Simulation summary

1. monoclinic Ta₂Te₃ (No. 12): r2SCAN+rVV10 magnetic moment 0.00 μ_B/atom
2. Mg3Si6As8 (R-3m): LAK magnetic moment 0.00 μ_B/atom